DFT results

Within MS1, LaAlSe3 in R-3c is found to have a heat of formation of -1.40 eV/atom.